With DFT-PBEsol, we obtain for monoclinic CsBSe3 [P21/c] (-1% uniaxial strain parallel to [010]) (remark: doubtful) a mh* (harmonic average over directions) of 1.027 m₀.
Calculations on trigonal PbSnCaCl6 [P312] with DFT-PBE (remark: doubtful) yield a mh* (harmonic average over directions) of 0.880 m₀.
With r2SCAN+D4, we obtain for Sb2O3 [Fd-3m] (+1% biaxial strain in the (001) plane) (remark: doubtful) a mh* (harmonic average over directions) of 2.035 m₀.
With revPBE+D3(BJ), we obtain for wurtzite AlN [P63mc] (+3% uniaxial strain along [11-20]) a mh* (harmonic average over directions) of 0.624 m₀, an E(ε) − E(0) of 8.488 meV atom⁻¹ and a σ_uniaxial (tensile > 0) of 8.697 GPa.
With DFT-PBEsol, we obtain for orthorhombic InYBa2Se5 [Cmc21] a mh* (harmonic average over directions) of 0.455 m₀.
Calculations on monoclinic LaHO2 [P21/m] ((001)-plane biaxial strain: -1.5%) with DFT-PBEsol yield a mh* (harmonic average over directions) of 2.994 m₀, an E(ε) − E(0) of 3.111 meV atom⁻¹ and an average in-plane stress (σxx + σyy)/2 (tensile > 0) of -2.362 GPa.
Calculations on monoclinic GeSn2N4 [P21/m] (-1.5% uniaxial strain parallel to [001]) with DFT-PBEsol (remark: doubtful) yield a mh* (harmonic average over directions) of 5.717 m₀.
Calculations on monoclinic Ti2ZrGeO8 [P2] with GLLB-SC (remark: doubtful) yield a mh* (harmonic average over directions) of 4.081 m₀.